DFT results

* clean Ge(111)-2×2 with adatoms, neutral Al atom on Ge's site, 1.66 nm² cell: RPBE//r2SCAN+rVV10 (remark: r2SCAN+rVV10 missed its lab check; may include the trapping of the dopant's carrier) L6-to-adatom-site segregation energy, negative if favourable -0.06 eV, E_seg (layer 6 → layer 1, site beneath an adatom), negative if favorable 0.09 eV, E_seg, 6th atomic layer → surface-layer 3-fold site, negative if favorable 0.72 eV, E(layer 2) − E(layer 6) 0.37 eV, E(layer 3) − E(layer 6) -0.10 eV
* clean Ge(111)-2×2 with adatoms, neutral Pb atom on Ge's site, 1.66 nm² cell: RPBE//r2SCAN+rVV10 (remark: r2SCAN+rVV10 missed its lab check) L6-to-adatom-site segregation energy, negative if favourable -1.39 eV, E_seg (layer 6 → layer 1, site beneath an adatom), negative if favorable -0.60 eV, E_seg, 6th atomic layer → surface-layer 3-fold site, negative if favorable -0.89 eV, E(layer 2) − E(layer 6) -0.44 eV, E(layer 3) − E(layer 6) -0.21 eV